Simulation summary

crystal; symmetry; system; method; electron affinity [eV]
trigonal Si3H; P-3m1, trigonal; sheet, layer count 2; WC; 3.77
monoclinic In2AlPAs2 (010); Cm, monoclinic; t_film = 8.4 Å; PBE; 3.93